Calculated properties

At the one-shot HSE06 on r2SCAN+rVV10 orbitals and geometries level, a free-standing (-111) film of 5 cation layers cut from monoclinic (P21/c) Hf0.5Zr0.5O2 (Hf and Zr in alternate planes, with 1 HF taken up on each face per 44 Å² cell) (remark: not checked against measurements; sensitive to the arrangement of H; the k-mesh can miss a band edge) shows a depth of the bulk conduction band minimum below the higher of the two surface vacuum levels of 2.11 eV and an Eea relative to the bulk conduction-band edge (face with the lower vacuum energy) of 2.03 eV.